First-principles data

- non-crystalline HfAl$_{2}$O$_{5}$, one He atom, most stable site in a single supercell, center 2.24 Å from the nearest unperturbed host atom, shortest guest–host distance d(He–O) = 2.31 Å, static: r2SCAN+rVV10 (remark: a learned potential made the glass) harmonic vibrational frequency of the guest's highest mode with the glass atoms frozen 430 1/cm, guest harm. vib. freq. (2nd highest, glass fixed) 330 1/cm, ω$_{harm}$ of the guest (3rd highest mode, fixed host) 290 1/cm
- non-crystalline SiO$_{2}$, one CH4 molecule, transition-state structure in the ring of 7 Si and 7 O forming one cell's limiting constriction, whose centre lies 2.26 Å from the nearest atom of the undistorted network, shortest contact 2.13 Å from guest H to host O: r2SCAN+rVV10 (remark: a learned potential made the glass) rigid-host harmonic frequency ω of guest mode 7 (in descending order of frequency) 1370 1/cm, rigid-host harmonic frequency ω of guest mode 8 (in descending order of frequency) 1340 1/cm, rigid-host harmonic frequency ω of guest mode 9 (in descending order of frequency) 1320 1/cm, rigid-host harmonic frequency ω of guest mode 10 (in descending order of frequency) 600 1/cm, rigid-host harmonic frequency ω of guest mode 11 (in descending order of frequency) 450 1/cm, rigid-host harmonic frequency ω of guest mode 12 (in descending order of frequency) 370 1/cm
- non-crystalline Si$_{2}$N$_{2}$O, one H2O molecule, transition state, bottleneck of one cell, ring atoms: 6 Si, 3 N and 3 O, center to nearest atom of unperturbed glass: 1.4 Å, shortest contact: 1.47 Å for H–O: r2SCAN+rVV10 (remark: a learned potential made the glass; for the intact gas, which may also react with the glass) rigid-host harmonic frequency ω of guest mode 7 (in descending order of frequency) 640 1/cm, rigid-host harmonic frequency ω of guest mode 8 (in descending order of frequency) 390 1/cm
- non-crystalline Si$_{4}$O$_{5}$N$_{2}$, one CH4 molecule, transition state, bottleneck of one cell, ring atoms: 8 Si, 3 N and 5 O, center to nearest atom of unperturbed glass: 1.9 Å, shortest contact: 2.10 Å for H–O: r2SCAN+rVV10 (remark: a learned potential made the glass) rigid-host harmonic frequency ω of guest mode 13 (in descending order of frequency) 280 1/cm, rigid-host harmonic frequency ω of guest mode 14 (in descending order of frequency) 250 1/cm
- borophosphosilicate glass with three B and two P to 14 Si (modelled as Si28B6P4O75), one CH4 molecule, at one cell's bottleneck, in a ring of 4 Si, 1 B, 2 P and 7 O atoms, centred 1.94 Å from the nearest atom of the undisturbed glass, closest contact H to O 2.14 Å, at the transition state: r2SCAN+rVV10 (remark: the glass is a bond-switching model) rigid-host harmonic frequency ω of guest mode 7 (in descending order of frequency) 1390 1/cm, rigid-host harmonic frequency ω of guest mode 8 (in descending order of frequency) 1350 1/cm, rigid-host harmonic frequency ω of guest mode 9 (in descending order of frequency) 1330 1/cm, rigid-host harmonic frequency ω of guest mode 10 (in descending order of frequency) 640 1/cm, rigid-host harmonic frequency ω of guest mode 11 (in descending order of frequency) 490 1/cm, rigid-host harmonic frequency ω of guest mode 12 (in descending order of frequency) 410 1/cm
- non-crystalline Al$_{2}$O$_{3}$, one H2O molecule, most stable site in a single supercell, center 2.1 Å from the nearest unperturbed host atom, shortest guest–host distance d(H–O) = 1.37 Å, static: r2SCAN+rVV10 (remark: a learned potential made the glass; for the intact gas, which may also react with the glass) rigid-host harmonic frequency ω of guest mode 7 (in descending order of frequency) 470 1/cm, rigid-host harmonic frequency ω of guest mode 8 (in descending order of frequency) 330 1/cm, rigid-host harmonic frequency ω of guest mode 9 (in descending order of frequency) 280 1/cm
- non-crystalline SiC hydrogenated to 42 at.% H (cell formula Si$_{40}$C$_{44}$H$_{60}$), one NH3 molecule, at rest in the lowest-energy site of one cell, centered 2.8 Å from the nearest atom of the pristine glass, shortest H–H contact 2.36 Å: r2SCAN+rVV10 (remark: the glass is a bond-switching model) harmonic vibrational frequency of the guest's highest mode with the glass atoms frozen 3540 1/cm, guest harm. vib. freq. (2nd highest, glass fixed) 3530 1/cm, ω$_{harm}$ of the guest (3rd highest mode, fixed host) 3420 1/cm, rigid-host harmonic frequency ω of guest mode 4 (in descending order of frequency) 1640 1/cm, rigid-host harmonic frequency ω of guest mode 5 (in descending order of frequency) 1630 1/cm, rigid-host harmonic frequency ω of guest mode 6 (in descending order of frequency) 1060 1/cm
- amorphous Ta2O5, one H2O molecule, at one cell's bottleneck, in a ring of 7 Ta and 7 O atoms, centred 1.98 Å from the nearest atom of the undisturbed glass, closest contact H to O 1.80 Å, at the transition state: r2SCAN+rVV10 (remark: a learned potential made the glass; bonds of the glass change; for the intact gas, which may also react with the glass; one of the path's saddles is unconfirmed, so the barrier may be too low; a lower path may be missing) rigid-host harmonic frequency ω of guest mode 7 (in descending order of frequency) 230 1/cm, rigid-host harmonic frequency ω of guest mode 8 (in descending order of frequency) 190 1/cm
- non-crystalline Si$_{3}$N$_{4}$, one Ne atom, transition-state structure in the ring of 6 Si and 6 N forming one cell's limiting constriction, whose centre lies 1.69 Å from the nearest atom of the undistorted network, shortest contact 2.15 Å from guest Ne to host N: r2SCAN+rVV10 (remark: a learned potential made the glass; bonds of the glass change; the top is approximate, as no saddle converged) harmonic vibrational frequency of the guest's highest mode with the glass atoms frozen 450 1/cm, guest harm. vib. freq. (2nd highest, glass fixed) 360 1/cm
- amorphous SiCN:H dielectric whose H atomic fraction is 39% (represented by Si$_{36}$N$_{22}$C$_{28}$H$_{54}$), one CO molecule, saddle point at a single cell's diffusion bottleneck, whose center is 1.87 Å from the closest atom of the guest-free glass, closest contact d(C–H) = 2.17 Å: r2SCAN+rVV10 (remark: the glass is a bond-switching model; for the intact gas, which may also react with the glass; the gas only turns or shifts at the saddle) harmonic vibrational frequency of the guest's highest mode with the glass atoms frozen 2160 1/cm, guest harm. vib. freq. (2nd highest, glass fixed) 250 1/cm, ω$_{harm}$ of the guest (3rd highest mode, fixed host) 150 1/cm, rigid-host harmonic frequency ω of guest mode 4 (in descending order of frequency) 140 1/cm, rigid-host harmonic frequency ω of guest mode 5 (in descending order of frequency) 110 1/cm
- amorphous Si$_{36}$O$_{75}$H$_{6}$ cell representing SiO$_{2}$ with one OH per six silicon atoms, one HCl molecule, transition-state structure in the ring of 10 Si and 10 O forming one cell's limiting constriction, whose centre lies 0.68 Å from the nearest atom of the undistorted network, shortest contact 1.56 Å from guest H to host O: r2SCAN+rVV10 (remark: the glass is a bond-switching model; the top is approximate, as no saddle converged) harmonic vibrational frequency of the guest's highest mode with the glass atoms frozen 2180 1/cm, guest harm. vib. freq. (2nd highest, glass fixed) 800 1/cm, ω$_{harm}$ of the guest (3rd highest mode, fixed host) 610 1/cm, rigid-host harmonic frequency ω of guest mode 4 (in descending order of frequency) 260 1/cm, rigid-host harmonic frequency ω of guest mode 5 (in descending order of frequency) 190 1/cm
- hydrogenated amorphous carbon (a-C:H) with 36% H (modelled as C96H54), one CH4 molecule, at one cell's bottleneck, centred 1.52 Å from the nearest atom of the undisturbed glass, closest contact H to H 1.38 Å, at the transition state: r2SCAN+rVV10 (remark: the glass is a bond-switching model) harmonic vibrational frequency of the guest's highest mode with the glass atoms frozen 3410 1/cm, guest harm. vib. freq. (2nd highest, glass fixed) 3310 1/cm, ω$_{harm}$ of the guest (3rd highest mode, fixed host) 3260 1/cm, rigid-host harmonic frequency ω of guest mode 4 (in descending order of frequency) 3100 1/cm, rigid-host harmonic frequency ω of guest mode 5 (in descending order of frequency) 1610 1/cm, rigid-host harmonic frequency ω of guest mode 6 (in descending order of frequency) 1570 1/cm